Crystal, System, Functional, Remark, Result
parallel bilayer of PtSe2 on SnS2 in AbC CaB stacking, "anion positions in capital letters, lowest plane first, strained to remove the lattice mismatch", optB86b-vdW, not checked against measurements, potential step (top vacuum minus bottom vacuum) -40.2 mV
"Ge(100)-(2×1) with 0.5 ML OH and 0.5 ML H (one of each on every dimer, OH all on one side of the row)", "band of the bend of OH bonded to Ge (mixed with the rock of CH3 bonded to N; one mode per cell) at the reacting site after the step O-H* + Hf(NMe2)4 → O-Hf(NMe2)3* + HNMe2, lateral cell size 1.3 nm²", r2SCAN+rVV10, "not checked against measurements; this method's intensities are noisy on Si and Ge, and weak ones by twofold or more; the product may have lower forms", infrared band strength per cell for out-of-plane polarisation 5.3 km/mol